DFT results

rev-vdW-DF2 gives the reaction Ir(C2H4)* → Ir* + C2H4* on Ir(111) an Ir–C distance in the transition state, breaking bond of 2.36 Å, an abs(ν<sub>imag</sub>) at the TS, rigid slab of 79 cm-1, a net Bader charge on the adsorbate in the activated complex of -0.05 e and a zero-point vibrational energy correction to the forward reaction barrier of -0.04 eV.